Calculated properties

- ferroelectric orthorhombic HfO2, Br_O, on the 4a site with 3 Hf + 1 O neighbours at a mean 2.21 Å: r2SCAN nearest-neighbour distance dNN of Br (neighbour: Hf), charge +1 2.43 Å, Br off-site displacement, q = +1 0.32 Å